compound; space group; method; result
UNTe; #129; r2SCAN; formation energy -1.45 eV per atom
AgBa2BiO6; #148; PBE; formation energy -1.45 eV per atom
ErPd2Sn; Fm-3m; PBE; "density 10.73 g/cm³; energy above competing phases -30 meV/atom; states at Fermi level 0.47 per eV per atom"
LiPd2B2; #139; r2SCAN; formation energy -0.21 eV per atom
MgTi8H7; #164; PBE; volume 10.5 Å³ per atom
HgF3; #72; r²SCAN+U; volume 19.5 Å³ per atom
YZr4Pb3Se; Cmcm; r2SCAN; calculated band gap 0.00 eV
Pb3ZrF10; Cmcm; PBE0; "calculated least direct gap 7.03 eV; calculated band gap with spin-orbit coupling 6.48 eV; density 7.29 g/cm³; energy above competing phases 3 meV/atom"
half-Heusler ScPdBi; -; PBE; formation energy -0.82 eV per atom
Bi2O2S; #58; r²SCAN+rVV10; "density 9.09 g/cm³; energy above competing phases -45 meV/atom; cohesive energy 3.89 eV/atom"
Tl2HgTe2; P21/c; r²SCAN+rVV10; "shear modulus 5 GPa; Young's modulus 15 GPa"
WF3; #227; r²SCAN+U; volume 21.5 Å³ per atom